{"compound": "In3PAsSb", "system": "(100) film, about 9 Å thick ({100} on the underlying tetragonal axes)", "method": "SCAN", "calculated min. direct gap [eV]": 0.703}
{"compound": "SiGe", "space_group": "C2/c", "system": "(001) surface, 5.6 Å film, hydrogen-capped", "method": "PBE", "calculated min. direct gap [eV]": 2.157}
{"compound": "Ga5NP3As", "space_group": "Imm2", "method": "PBEsol", "calculated min. direct gap [eV]": 0.460}
{"compound": "Hg3Zn2CdS3Se3", "space_group": "P31m", "system": "(10-10) surface, 18.5 Å film", "method": "LDA", "calculated min. direct gap [eV]": 0.782}